the aqueous cleavage of the Si-Si bond of SiH-Si across the dimer of a nine-atom cage cut from Si(100) and capped with H (a cluster model of silicon) by water (direct pathway with no adduct intermediate, in pure water, 3 extra water molecules treated explicitly) was studied in LC-ωPBE-D3(BJ)/SMD//B3LYP-D4 (remark: this method missed its lab check), where its Gibbs free energy barrier at 25 °C (largest rise from the reactants or any preceding minimum) equals 105.9 kJ/mol and its log10(k_Eyring/s⁻¹) per bond at 25 °C in pure water equals -5.8.
Within PBE0-D3(BJ)/SMD//B3LYP-D4, the aqueous reaction of the F⁻ ion with SiF₃-OB(OH)₂ (a cluster representing borosilicate glass) that breaks the Si-O bond (1 M etchant, 3 more waters treated explicitly, associative channel) (remark: this method missed its lab check) is found to have a Gibbs free energy barrier at 25 °C (largest rise from the reactants or any preceding minimum) of 35.3 kJ/mol and a decadic logarithm of the Eyring–Polanyi rate per bond in s⁻¹ at 25 °C with etchant at 1 mol dm⁻³ of 6.6.
Within ωB97M-V/C-PCM//B3LYP-D4, Ge–H oxidation in Ge(SiH₃)₂F–H (SiGe cluster model) by H₂O₂(aq) (3 more waters included explicitly, 1 mol dm⁻³ etchant, oxidation proceeds stepwise) (remark: this method missed its lab check; probably too high, as this functional overestimates saddles with a long O-O bond; ωB97M-V's barriers for Ge and SiGe are far above those from measured etch rates) is found to have a Gibbs free energy barrier at 25 °C (largest rise from the reactants or any preceding minimum) of 142.8 kJ/mol and a decadic logarithm of the Eyring–Polanyi rate per bond in s⁻¹ at 25 °C with etchant at 1 mol dm⁻³ of -12.2.
Within LC-ωPBE-D3(BJ)/SMD//B3LYP-D4, the breaking of the Si-O bond in a cluster model of SiO₂, Si(OSiH₃)(OH)₂-OSiH₃, on reaction with NH₃ in the aqueous phase (1 M etchant, 3 more waters treated explicitly, associative channel) (remark: this method missed its lab check) is found to have a Gibbs free energy barrier at 25 °C (largest rise from the reactants or any preceding minimum) of 116.9 kJ/mol and a decadic logarithm of the Eyring–Polanyi rate per bond in s⁻¹ at 25 °C with etchant at 1 mol dm⁻³ of -7.7.
Within LC-ωPBE-D3(BJ)/SMD//B3LYP-D4, the hydrolysis of the Si-Si bond in Si(OH)F₂-SiH₃ (a cluster model of silicon) in aqueous solution (alternative associative route rather than the lowest found, in neat water with 3 additional explicit waters) (remark: this method missed its lab check) is found to have a Gibbs free energy barrier at 25 °C (largest rise from the reactants or any preceding minimum) of 108.4 kJ/mol.
Within r2SCAN-D4/SMD//B3LYP-D4, the aqueous cleavage of the Ge-O bond of Ge(GeH3)3-OH (a cluster model of germanium) by HF with H3O⁺ (with 3 extra water molecules treated explicitly, 1 mol L⁻¹ preassembled etchant, via an associative pathway) (remark: this method missed its lab check) is found to have a Gibbs free energy barrier at 25 °C (largest rise from the reactants or any preceding minimum) of 19.7 kJ/mol and a log10 of the Eyring rate constant per bond (s⁻¹) at 25 °C and 1 M preassociated etchant of 9.3.
Within LC-ωPBE-D3(BJ)/SMD//B3LYP-D4, the aqueous cleavage of the Si-O bond of Si(OH)2-O in the ring Si(OH)2O(Si(OH)2O)3 (a cluster model of SiO2) by H3PO4 (1 M etchant, 3 more waters treated explicitly, associative channel) (remark: this method missed its lab check) is found to have a Gibbs free energy barrier at 25 °C (largest rise from the reactants or any preceding minimum) of 65.6 kJ/mol and a decadic logarithm of the Eyring–Polanyi rate per bond in s⁻¹ at 25 °C with etchant at 1 mol dm⁻³ of 1.3.
Si–O bond cleavage by aqueous OH⁻ at Si(OH)₂-O in the Si(OH)₂O(SiH₂O) ring (a cluster model of strained SiO₂) (1 M etchant, 3 more waters treated explicitly, associative channel) was studied in PBE0-D3(BJ)/SMD//B3LYP-D4 (remark: this method missed its lab check), where its Gibbs free energy barrier at 25 °C (largest rise from the reactants or any preceding minimum) equals 43.8 kJ/mol and its decadic logarithm of the Eyring–Polanyi rate per bond in s⁻¹ at 25 °C with etchant at 1 mol dm⁻³ equals 5.1.
Within PBE0-D3(BJ)/SMD//B3LYP-D4, the oxidation of the germanium model compound GeH(GeH₃)F–GeH₃ at its Ge–Ge bond by the HO₂⁻ anion in water (3 more waters included explicitly, 1 mol dm⁻³ etchant, oxidation proceeds stepwise) (remark: this method missed its lab check; ωB97M-V's barriers for Ge and SiGe are far above those from measured etch rates) is found to have a Gibbs free energy barrier at 25 °C (largest rise from the reactants or any preceding minimum) of 69.1 kJ/mol and a decadic logarithm of the Eyring–Polanyi rate per bond in s⁻¹ at 25 °C with etchant at 1 mol dm⁻³ of 0.7.
Si-N bond scission by aqueous H₃PO₄ in SiH(OH)₂-NHSiH₃ (a model cluster for Si3N4) (1 M etchant, 3 more waters treated explicitly, associative channel) was studied in LC-ωPBE-D3(BJ)/SMD//B3LYP-D4 (remark: this method missed its lab check; ωB97M-V's Si-N barriers are far below those from measured etch rates), where its Gibbs free energy barrier at 25 °C (largest rise from the reactants or any preceding minimum) equals 40.9 kJ/mol and its decadic logarithm of the Eyring–Polanyi rate per bond in s⁻¹ at 25 °C with etchant at 1 mol dm⁻³ equals 5.6.
the aqueous cleavage of the Si-O bond of Si(OH)3-OH by H2PO4⁻ (3 further explicit waters, etchant at 1 mol/L, associative path) was studied in ωB97M-V/C-PCM//B3LYP-D4 (remark: this method missed its lab check), where its Gibbs free energy barrier at 25 °C (largest rise from the reactants or any preceding minimum) equals 56.2 kJ/mol and its decadic logarithm of the Eyring–Polanyi rate per bond in s⁻¹ at 25 °C with etchant at 1 mol dm⁻³ equals 2.9.
Within ωB97M-V/SMD//B3LYP-D4, germanium Ge-Ge bond oxidation (aqueous, oxidizer H₂O₂, cluster model GeH(GeH₃)(OH)-GeH₃) (3 more waters included explicitly, 1 mol dm⁻³ etchant, oxidation proceeds stepwise) (remark: this method missed its lab check; ωB97M-V's barriers for Ge and SiGe are far above those from measured etch rates) is found to have a Gibbs free energy barrier at 25 °C (largest rise from the reactants or any preceding minimum) of 150.3 kJ/mol, a decadic logarithm of the Eyring–Polanyi rate per bond in s⁻¹ at 25 °C with etchant at 1 mol dm⁻³ of -13.5 and a log_10 of the per-bond second-order Eyring rate constant (M⁻¹ s⁻¹) at 25 °C in the dilute limit of -13.5.
Within ωB97M-V/C-PCM//B3LYP-D4, the oxidation of the Ge-Sn bond in the GeSn cluster model GeH₃-SnH₃ by aqueous peracetic acid (concerted oxidation with 3 additional explicit waters, etchant concentration 1 mol L⁻¹) (remark: this method missed its lab check; B3LYP-D4 and ωB97M-V disagree, so the saddle may be misplaced; probably too high, as this functional overestimates saddles with a long O-O bond) is found to have a Gibbs free energy barrier at 25 °C (largest rise from the reactants or any preceding minimum) of 148.2 kJ/mol and a decadic logarithm of the Eyring–Polanyi rate per bond in s⁻¹ at 25 °C with etchant at 1 mol dm⁻³ of -13.2.
the aqueous cleavage of the Al-O bond of Al(OH)2(H2O)-OSi(OH)3 (a cluster model of a silicate of Al) by HF with H3O⁺ (3 further explicit waters, etchant at 1 mol/L, its parts already together, a path on which the metal first binds the new group) was studied in DLPNO-CCSD(T)/CBS//B3LYP-D4 plus ωB97M-V/SMD solvation (remark: this method missed its lab check; the metal has fewer neighbors than in many solids, so may react far more easily than its film; the metal may hold too few waters; ωB97M-V's barriers on metals are below measured ones; forms with a further bridge, which can be much lower, were left out), where its Gibbs free energy barrier at 25 °C (largest rise from the reactants or any preceding minimum) equals 78.2 kJ/mol and its log10 of the Eyring rate constant per bond (s⁻¹) at 25 °C and 1 M preassociated etchant equals -0.9.
Within r2SCAN-D4/SMD//B3LYP-D4, the aqueous cleavage of the Si-O bond of Si(CH=CH2)(OH)2-OSiH3 (a cluster model of a low-k film or a silane's monolayer) by acid hydrolysis with H3O⁺ (3 extra explicit H2O, [etchant] = 1 M, direct, adduct-free alternative to the lowest pathway found) (remark: this method missed its lab check; probably too high, as the hydronium must stay beside the bond) is found to have a Gibbs free energy barrier at 25 °C (largest rise from the reactants or any preceding minimum) of 98.8 kJ/mol.
the aqueous cleavage of the Sc-O bond of ScF2(H2O)-OSc(OH)2(H2O) (a cluster model of Sc2O3) by acid hydrolysis with H3O⁺ (3 further explicit waters, etchant at 1 mol/L, hydrolysis) was studied in PBE0-D3(BJ)/SMD//B3LYP-D4 (remark: this method missed its lab check; the metal has fewer neighbors than in many solids, so may react far more easily than its film; the metal may hold too few waters; ωB97M-V's barriers on metals are below measured ones; forms with a further bridge, which can be much lower, were left out), where its Gibbs free energy barrier at 25 °C (largest rise from the reactants or any preceding minimum) equals 44.7 kJ/mol and its decadic logarithm of the Eyring–Polanyi rate per bond in s⁻¹ at 25 °C with etchant at 1 mol dm⁻³ equals 5.0.
Within r2SCAN-D4/SMD//B3LYP-D4, the aqueous cleavage of the Si-O bond of Si(OH)3-OSi(OH)3 (a cluster model of SiO2) by water (helped by acetic acid) (explicit solvation by 3 further H2O, 1 mol dm⁻³ etchant, associative mechanism as an alternative to the lowest route found) (remark: this method missed its lab check) is found to have a Gibbs free energy barrier at 25 °C (largest rise from the reactants or any preceding minimum) of 73.9 kJ/mol.
the aqueous cleavage of the Si-O bond of SiH-O at a corner of the cage Si4O6, whose other corners bear H (a cluster model of hydrogen silsesquioxane) by water (helped by H3PO4) (3 further explicit waters, etchant at 1 mol/L, an alternative to the lowest path found, associative path) was studied in LC-ωPBE-D3(BJ)/SMD//B3LYP-D4 (remark: this method missed its lab check), where its Gibbs free energy barrier at 25 °C (largest rise from the reactants or any preceding minimum) equals 48.0 kJ/mol.
the breaking of the zinc–oxygen bond by aqueous HF₂⁻ in the Zn(OH)(H₂O)₂–OGa(OH)₂(H₂O) cluster model of indium, gallium, zinc or tin oxide (for example IGZO or ITO) (extra explicit waters: 3, etchant: 1 M, path: new group binds to the metal first) was studied in r2SCAN-D4/SMD//B3LYP-D4 (remark: this method missed its lab check; the metal has fewer neighbors than in many solids, so may react far more easily than its film; the metal may hold too few waters; ωB97M-V's barriers on metals are below measured ones; forms with a further bridge, which can be much lower, were left out), where its Gibbs free energy barrier at 25 °C (largest rise from the reactants or any preceding minimum) equals 12.9 kJ/mol and its decadic logarithm of the Eyring–Polanyi rate per bond in s⁻¹ at 25 °C with etchant at 1 mol dm⁻³ equals 10.5.
the aqueous cleavage of the Si-O bond of Si(OH)3-OAs(OH)2 (a cluster model of arsenic-doped oxide) by water (helped by H3PO4) (explicit solvation by 3 further H2O, 1 mol dm⁻³ etchant, associative mechanism as an alternative to the lowest route found) was studied in ωB97M-V/C-PCM//B3LYP-D4 (remark: this method missed its lab check), where its Gibbs free energy barrier at 25 °C (largest rise from the reactants or any preceding minimum) equals 85.4 kJ/mol.
the wet-etch reaction in which aqueous OH⁻ cleaves the Si-O bond of SiF₃-OPO(OH)₂ (a molecular model of phosphosilicate glass) (1 M etchant, 3 more waters treated explicitly, associative channel) was studied in PBE0-D3(BJ)/SMD//B3LYP-D4 (remark: this method missed its lab check), where its Gibbs free energy barrier at 25 °C (largest rise from the reactants or any preceding minimum) equals 25.7 kJ/mol and its decadic logarithm of the Eyring–Polanyi rate per bond in s⁻¹ at 25 °C with etchant at 1 mol dm⁻³ equals 8.3.
Within ωB97M-V/SMD//B3LYP-D4, the aqueous cleavage of the Si-Si bond of SiF-Si at a corner of a ten-atom cage cut from silicon and capped with H, as on a (111) face (a cluster model of silicon) by HF (3 further explicit waters, etchant at 1 mol/L, associative path) (remark: this method missed its lab check; a lower path may exist) is found to have a Gibbs free energy barrier at 25 °C (largest rise from the reactants or any preceding minimum) of 100.1 kJ/mol, a decadic logarithm of the Eyring–Polanyi rate per bond in s⁻¹ at 25 °C with etchant at 1 mol dm⁻³ of -4.7 and a log_10 of the per-bond second-order Eyring rate constant (M⁻¹ s⁻¹) at 25 °C in the dilute limit of -4.7.
the aqueous cleavage of the Si-O bond of Si(OSiH3)2(CH3)-OSiH3 (a cluster model of a low-k organosilicate) by water (helped by H2PO4⁻) (1 M etchant, 3 more waters treated explicitly, associative channel) was studied in ωB97M-V/C-PCM//B3LYP-D4 (remark: this method missed its lab check), where its Gibbs free energy barrier at 25 °C (largest rise from the reactants or any preceding minimum) equals 82.0 kJ/mol and its decadic logarithm of the Eyring–Polanyi rate per bond in s⁻¹ at 25 °C with etchant at 1 mol dm⁻³ equals -1.6.
Within ωB97M-V/C-PCM//B3LYP-D4, the Si-N cleavage reaction in silicon nitride wet etching by aqueous HF₂⁻ (model cluster Si(OH)₃-NHSiH₃) (1 M etchant, 3 more waters treated explicitly, associative channel) (remark: this method missed its lab check; ωB97M-V's Si-N barriers are far below those from measured etch rates) is found to have a Gibbs free energy barrier at 25 °C (largest rise from the reactants or any preceding minimum) of 62.3 kJ/mol and a decadic logarithm of the Eyring–Polanyi rate per bond in s⁻¹ at 25 °C with etchant at 1 mol dm⁻³ of 1.9.